Calculated properties

At the r2SCAN+U level, Rb3Y3NpO8 (R-3m, No. 166) shows a local magnetic moment on Np of 2.61 μB.
At the r2SCAN+rVV10 level, Cs2TcP2 (Ibam, No. 72) shows a local magnetic moment on Tc of 0.11 μB.
According to r2SCAN+U, Rb2NaNpF6 (C2/m, No. 12) has a local magnetic moment on Np of 3.43 μB.
At the r2SCAN+U level, Li2InVF6 (P1, No. 1) shows a local magnetic moment on V of 1.50 μB.
At the r²SCAN level, Li3Mg2PdO6 (C2/m, No. 12) shows a local magnetic moment on Pd of 0.27 μB.
According to r²SCAN, NbNi14Sn (P4/mmm, No. 123) has a local magnetic moment on Nb of -0.12 μB.
According to r²SCAN, CuV2Se4 (Fd-3m) has a local magnetic moment on Cu of -0.16 μB, a local magnetic moment on V of 1.73 μB and a local magnetic moment on Se of -0.13 μB.
At the r²SCAN level, CrCo5Al4 (P4/mmm) shows a local magnetic moment on Cr of 1.60 μB.
According to r²SCAN, HfNb3Cr8 (P3m1, No. 156) has a local magnetic moment on Hf of 0.05 μB.
According to r²SCAN, SrAlF6 (R-3m, No. 166) has a local magnetic moment on F of 0.16 μB.
At the r2SCAN+U level, MgMnO(AsO4) (P212121) shows a local magnetic moment on Mn of 3.31 μB.
According to r²SCAN, MnNiPd14 (P4/mmm) has a local magnetic moment on Mn of 4.15 μB and a local magnetic moment on Ni of 1.17 μB.